Calculated properties

Q: What does r2SCAN+rVV10 give for B-doped layered hexagonal Al<sub>0.67</sub>Sc<sub>0.33</sub>N (8.33% of cation sites, layers held flat) (clamped to the wurtzite phase's (0001) plane at -1% biaxial strain, one quasi-random Al28Sc16B4N48 cell)?
A: The average QTAIM atomic charge of Al is 2.51 e, the average QTAIM atomic charge of Sc is 1.86 e, the average QTAIM atomic charge of B is 2.26 e and the average QTAIM atomic charge of N is -2.27 e.

Task: estimate the r2SCAN+rVV10 result for La-doped layered hexagonal Al<sub>0.67</sub>Sc<sub>0.33</sub>N (4.17% of cation sites, layers held flat) (stress-free, one quasi-random Al30Sc16La2N48 cell).
Answer: average QTAIM atomic charge of Al 2.50 e, average QTAIM atomic charge of Sc 1.88 e, average QTAIM atomic charge of La 1.76 e and average QTAIM atomic charge of N -2.26 e

Q: What does r2SCAN+rVV10 give for tetragonal (P42/nmc) Hf0.5Zr0.5O2 with Al on 6.25% of the cation sites, Ga on 6.25% of the cation sites and compensating vacancies on 3.12% of the O sites (stress-free, one quasi-random Hf14Zr14Al2Ga2O62 cell) (remark: the tetragonal cell is distorted, and is tetragonal only on average)?
A: The average QTAIM atomic charge of Al is 2.58 e, the average QTAIM atomic charge of Hf is 2.73 e, the average QTAIM atomic charge of Zr is 2.69 e, the average QTAIM atomic charge of Ga is 1.97 e and the average QTAIM atomic charge of O is -1.37 e.

Task: estimate the r2SCAN+rVV10 result for Ca-Hf co-doped wurtzite AlN with 12.5% Ca and 12.5% Hf on the cation sites (stress-free, one quasi-random Al36Ca6Hf6N48 cell).
Answer: average QTAIM atomic charge of Al 2.49 e, average QTAIM atomic charge of Hf 2.31 e, average QTAIM atomic charge of Ca 1.43 e and average QTAIM atomic charge of N -2.33 e

Q: What does r2SCAN+rVV10 give for wurtzite-structure AlN with 16.7% of its cation sites occupied by B (stress-free, one quasi-random Al40B8N48 cell)?
A: The average QTAIM atomic charge of Al is 2.50 e, the average QTAIM atomic charge of B is 2.19 e and the average QTAIM atomic charge of N is -2.45 e.

Q: What does r2SCAN+rVV10 give for wurtzite-structure Al<sub>0.83</sub>Sc<sub>0.17</sub>N with 12.5% of its cation sites occupied by Y (stress-free, one quasi-random Al34Sc8Y6N48 cell)?
A: The average QTAIM atomic charge of Al is 2.49 e, the average QTAIM atomic charge of Y is 1.96 e, the average QTAIM atomic charge of Sc is 1.88 e and the average QTAIM atomic charge of N is -2.32 e.

Q: What does r2SCAN+rVV10 give for ZrO<sub>2</sub>:Al,F (P21/c monoclinic) with 3.12% cation-site Al and 1.56% anion-site F (stress-free, one quasi-random Zr31AlO63F cell)?
A: The average QTAIM atomic charge of Al is 2.60 e, the average QTAIM atomic charge of Zr is 2.68 e, the average QTAIM atomic charge of O is -1.35 e and the average QTAIM atomic charge of F is -0.84 e.

Task: estimate the r2SCAN+rVV10 result for Al-doped m-Hf<sub>0.5</sub>Zr<sub>0.5</sub>O<sub>2</sub> (P21/c), 6.25 cat% Al, with 1.56% compensating O vacancies (clamped to the polar phase's (001) plane at 0% biaxial strain, in its own lowest orientation, one quasi-random Hf15Zr15Al2O63 cell).
Answer: average QTAIM atomic charge of Al 2.59 e, average QTAIM atomic charge of Hf 2.72 e, average QTAIM atomic charge of Zr 2.68 e and average QTAIM atomic charge of O -1.37 e

Task: estimate the r2SCAN+rVV10 result for Ca-Ti co-doped wurtzite AlN with 8.33% Ca and 8.33% Ti on the cation sites ((0001) film at -2% biaxial strain, one quasi-random Al40Ca4Ti4N48 cell).
Answer: average QTAIM atomic charge of Al 2.50 e, average QTAIM atomic charge of Ca 1.42 e, average QTAIM atomic charge of Ti 2.04 e and average QTAIM atomic charge of N -2.37 e

Task: estimate the r2SCAN+rVV10 result for Zn-Ti co-doped wurtzite AlN with 16.7% Zn and 16.7% Ti on the cation sites (stress-free, one quasi-random Al32Zn8Ti8N48 cell).
Answer: average QTAIM atomic charge of Al 2.50 e, average QTAIM atomic charge of Zn 1.11 e, average QTAIM atomic charge of Ti 2.04 e and average QTAIM atomic charge of N -2.19 e

Task: estimate the r2SCAN+rVV10 result for Ca/Ta co-substituted AlN in the layered hexagonal phase, kept flat, with cation-site fractions of 4.17% and 2.08%, respectively (stress-free, one quasi-random Al45Ca2TaN48 cell).
Answer: average QTAIM atomic charge of Al 2.52 e, average QTAIM atomic charge of Ca 1.38 e, average QTAIM atomic charge of Ta 2.58 e and average QTAIM atomic charge of N -2.48 e

Task: estimate the r2SCAN+rVV10 result for Mg-Hf co-doped wurtzite AlN with 16.7% Mg and 16.7% Hf on the cation sites ((0001) film at -1% biaxial strain, one quasi-random Al32Mg8Hf8N48 cell).
Answer: average QTAIM atomic charge of Al 2.50 e, average QTAIM atomic charge of Mg 1.69 e, average QTAIM atomic charge of Hf 2.31 e and average QTAIM atomic charge of N -2.33 e

Q: What does r2SCAN+rVV10 give for wurtzite-structure AlN with 16.7% of its cation sites occupied by Sc ((0001) film at -1% biaxial strain, one quasi-random Al40Sc8N48 cell)?
A: The average QTAIM atomic charge of Al is 2.50 e, the average QTAIM atomic charge of Sc is 1.88 e and the average QTAIM atomic charge of N is -2.39 e.

Task: estimate the r2SCAN+rVV10 result for wurtzite-structure AlN with 33.3% of its cation sites occupied by Sc ((0001) film at +3% biaxial strain, one quasi-random Al32Sc16N48 cell).
Answer: average QTAIM atomic charge of Al 2.49 e, average QTAIM atomic charge of Sc 1.90 e and average QTAIM atomic charge of N -2.29 e

Q: What does r2SCAN+rVV10 give for La-doped layered hexagonal AlN (16.7% of cation sites, layers held flat) (clamped to the wurtzite phase's (0001) plane at +2% biaxial strain, one quasi-random Al40La8N48 cell)?
A: The average QTAIM atomic charge of Al is 2.49 e, the average QTAIM atomic charge of La is 1.82 e and the average QTAIM atomic charge of N is -2.38 e.

Task: estimate the r2SCAN+rVV10 result for zinc blende Al0.75Sc0.25N with La on 8.33% of the cation sites (stress-free, one quasi-random Al32Sc12La4N48 cell).
Answer: average QTAIM atomic charge of Al 2.48 e, average QTAIM atomic charge of Sc 1.86 e, average QTAIM atomic charge of La 1.78 e and average QTAIM atomic charge of N -2.27 e

Q: What does r2SCAN+rVV10 give for polar orthorhombic ZrO<sub>2</sub> whose cation sites are 12.5% Al and 6.25% Ge, with 3.12% of the O sites vacant to compensate (stress-free, one quasi-random Zr26Al4Ge2O62 cell) (remark: the polar phase is strongly distorted)?
A: The average QTAIM atomic charge of Al is 2.59 e, the average QTAIM atomic charge of Zr is 2.68 e, the average QTAIM atomic charge of Ge is 2.52 e and the average QTAIM atomic charge of O is -1.37 e.

Task: estimate the r2SCAN+rVV10 result for Zn-Ge co-doped wurtzite AlN with 12.5% Zn and 12.5% Ge on the cation sites (stress-free, one quasi-random Al36Zn6Ge6N48 cell).
Answer: average QTAIM atomic charge of Al 2.50 e, average QTAIM atomic charge of Ge 2.07 e, average QTAIM atomic charge of Zn 1.11 e and average QTAIM atomic charge of N -2.27 e

Q: What does r2SCAN+rVV10 give for rs-AlN with 33.3 cation% Y (stress-free, one quasi-random Al32Y16N48 cell)?
A: The average QTAIM atomic charge of Al is 2.49 e, the average QTAIM atomic charge of Y is 1.98 e and the average QTAIM atomic charge of N is -2.32 e.

Task: estimate the r2SCAN+rVV10 result for wurtzite-structure AlN with 4.17% of its cation sites occupied by Lu (stress-free, one quasi-random Al46Lu2N48 cell).
Answer: average QTAIM atomic charge of Al 2.50 e, average QTAIM atomic charge of Lu 1.93 e and average QTAIM atomic charge of N -2.47 e

Task: estimate the r2SCAN+rVV10 result for monoclinic (P21/c) ZrO2 with Al on 3.12% of the cation sites, Y on 3.12% of the cation sites and compensating vacancies on 1.56% of the O sites (stress-free, one quasi-random Zr30AlYO63 cell).
Answer: average QTAIM atomic charge of Al 2.59 e, average QTAIM atomic charge of Zr 2.68 e, average QTAIM atomic charge of Y 2.24 e and average QTAIM atomic charge of O -1.35 e

Q: What does r2SCAN+rVV10 give for Ca-Si co-doped wurtzite AlN with 16.7% Ca and 16.7% Si on the cation sites ((0001) film at 0% biaxial strain, one quasi-random Al32Ca8Si8N48 cell)?
A: The average QTAIM atomic charge of Al is 2.49 e, the average QTAIM atomic charge of Ca is 1.43 e, the average QTAIM atomic charge of Si is 3.12 e and the average QTAIM atomic charge of N is -2.42 e.

Task: estimate the r2SCAN+rVV10 result for layered h-AlN (constrained flat) with 8.33% B on the cation sublattice and the dopants restricted to every other c-plane (stress-free, Al44B4N48 cell).
Answer: average QTAIM atomic charge of Al 2.52 e, average QTAIM atomic charge of B 2.25 e and average QTAIM atomic charge of N -2.50 e

Q: What does r2SCAN+rVV10 give for aluminum and tantalum co-doped HfO<sub>2</sub>, monoclinic P21/c polymorph, 3.12% and 3.12% of cation sites respectively (stress-free, one quasi-random Hf30AlTaO64 cell)?
A: The average QTAIM atomic charge of Al is 2.60 e, the average QTAIM atomic charge of Hf is 2.72 e, the average QTAIM atomic charge of Ta is 3.03 e and the average QTAIM atomic charge of O is -1.36 e.

Task: estimate the r2SCAN+rVV10 result for Al,Si-codoped t-ZrO<sub>2</sub> (P42/nmc) with 6.25% Al and 3.12% Si on the cation sublattice and 1.56% of O sites vacant for charge compensation (stress-free, one quasi-random Zr29Al2SiO63 cell) (remark: the tetragonal cell is distorted, and is tetragonal only on average).
Answer: average QTAIM atomic charge of Al 2.58 e, average QTAIM atomic charge of Zr 2.70 e, average QTAIM atomic charge of Si 3.31 e and average QTAIM atomic charge of O -1.38 e

Q: What does r2SCAN+rVV10 give for B-substituted wurtzite AlN (25% of all cation sites) with substitution limited to every second c-plane cation layer (stress-free, Al36B12N48 cell)?
A: The average QTAIM atomic charge of Al is 2.50 e, the average QTAIM atomic charge of B is 2.21 e and the average QTAIM atomic charge of N is -2.43 e.

Q: What does r2SCAN+rVV10 give for wurtzite-type Al<sub>0.75</sub>Sc<sub>0.25</sub>N containing Si at 6.25% of cation sites and charge-balancing cation vacancies at 2.08% of cation sites ((0001) film at +3% biaxial strain, one quasi-random Al32Sc12Si3N48 cell)?
A: The average QTAIM atomic charge of Al is 2.49 e, the average QTAIM atomic charge of Sc is 1.90 e, the average QTAIM atomic charge of Si is 3.11 e and the average QTAIM atomic charge of N is -2.33 e.

Task: estimate the r2SCAN+rVV10 result for Lu-doped layered hexagonal AlN (8.33% of cation sites, layers held flat) (clamped to the wurtzite phase's (0001) plane at +2% biaxial strain, one quasi-random Al44Lu4N48 cell).
Answer: average QTAIM atomic charge of Al 2.52 e, average QTAIM atomic charge of Lu 1.90 e and average QTAIM atomic charge of N -2.47 e

Task: estimate the r2SCAN+rVV10 result for wurtzite AlN with Mg on 33.3% of the cation sites and V on 16.7% of the cation sites (stress-free, one quasi-random Al24Mg16V8N48 cell).
Answer: average QTAIM atomic charge of Al 2.49 e, average QTAIM atomic charge of V 1.99 e, average QTAIM atomic charge of Mg 1.69 e and average QTAIM atomic charge of N -2.14 e

Task: estimate the r2SCAN+rVV10 result for zincblende Al<sub>0.67</sub>Sc<sub>0.33</sub>N containing substitutional Ti (2.08 at.%, cation basis) and C (2.08 at.%, anion basis) (stress-free, one quasi-random Al31Sc16TiCN47 cell).
Answer: average QTAIM atomic charge of Al 2.48 e, average QTAIM atomic charge of Sc 1.87 e, average QTAIM atomic charge of Ti 1.91 e, average QTAIM atomic charge of N -2.26 e and average QTAIM atomic charge of C -2.56 e

Task: estimate the r2SCAN+rVV10 result for monoclinic (P21/c) ZrO2 with Al on 6.25% of the cation sites, Ce on 3.12% of the cation sites and compensating vacancies on 1.56% of the O sites (stress-free, one quasi-random Zr29Al2CeO63 cell).
Answer: average QTAIM atomic charge of Al 2.59 e, average QTAIM atomic charge of Zr 2.68 e, average QTAIM atomic charge of Ce 2.40 e and average QTAIM atomic charge of O -1.35 e

Q: What does r2SCAN+rVV10 give for tetragonal (P42/nmc) Hf0.5Zr0.5O2 with Al on 6.25% of the cation sites, Ge on 3.12% of the cation sites and compensating vacancies on 1.56% of the O sites (stress-free, one quasi-random Zr15Hf14Al2GeO63 cell) (remark: the tetragonal cell is distorted, and is tetragonal only on average)?
A: The average QTAIM atomic charge of Al is 2.58 e, the average QTAIM atomic charge of Hf is 2.73 e, the average QTAIM atomic charge of Zr is 2.69 e, the average QTAIM atomic charge of Ge is 2.53 e and the average QTAIM atomic charge of O is -1.37 e.